First-principles data

## Y4HgTe3 in R-3m
r2SCAN+rVV10 results
G: 29 GPa
E: 76 GPa

## defect chalcopyrite CdGa$_{2}$S$_{4}$
TASK results
computed difference between the minimum direct gap and the fundamental gap with the TASK functional: 0.00 eV

## Ca3Mg4Sn4 in Immm
r2SCAN+rVV10 results
atomic volume: 26.2 Å³/atom

## Ba$_{3}$GaN$_{3}$ in P6$_{3}$/m, temperature: 900, bands: hse06, doping: 19
Boltzmann transport at a constant relaxation time (r2SCAN's bands fitted to HSE06's, with spin-orbit coupling) results
Seebeck coefficient at 900 K and an electron concentration of 10¹⁹ cm⁻³ in the constant relaxation time approximation: -296 μV/K
m*$_{cond}$ (10¹⁹ electrons/cm³, 900 K): 0.36 mₑ
n-type complexity factor N$_{v}$*K* at 900 K and n = 10¹⁹ cm⁻³: 0.9
doping-optimized n-type power factor at 900 K for a 10 fs scattering time: 11.0 μW/(cm K²)
n-type PF_max (best axis, 900 K, τ = 10 fs): 13.3 μW/(cm K²)
peak σS² along the most favorable axis relative to σS² along the least favorable axis at equal n-type doping (900 K): 2.0

## Cu$_{2}$SnBr$_{6}$ in R$\bar{3}$, (10$\bar{1}$1) face
DFT-r2SCAN results
surface energy per unit area: 0.09 J/m^2

## Mg$_{2}$CdSeS$_{2}$ in Cmc2$_{1}$
DFT-HSE06 results
computed band gap E$_{g}$: 3.44 eV

## Mg$_{2}$Ge$_{2}$As$_{3}$P in C2
DFT-r2SCAN results
volumetric mass density: 3.90 g/cm3
energy relative to competing phases: 12 meV atom⁻¹
cohesive energy per atom: 3.26 eV/atom

## Sb$_{2}$OSe$_{2}$ in C2/m
HSE06+D3 results
net magnetic moment μ: 0.00 μB per atom